Computed values

Task: estimate the DFT (r2SCAN) result for tetragonal Ca2Pd3AuAs4 (P-4m2, no. 115).
Answer: field gradient Vzz (Ca) 0.35 ×10²¹ V/m², field gradient's asymmetry (Ca) 0.62, quadrupole coupling size (Ca) 0.348 MHz and highest NQR line (Ca) 0.072 MHz